DFT results

Ru (space group P6_3/mmc), interstitial O paired with F sitting off-centre in the Ru vacancy, 96-atom host supercell
functional: r²SCAN
remark: not checked against measurements; may include binding to the vacancy beside F; the interaction reaches far, so further shells and periodic images may matter; only an order of magnitude, with no vibrational entropy
log₁₀ K_eq for the pairing reaction X + Y ⇌ XY at 100 °C (dilute limit, concentrations normalized per host atom): 28.8
log₁₀ K_eq for the pairing reaction X + Y ⇌ XY at 400 °C (dilute limit, concentrations normalized per host atom): 15.8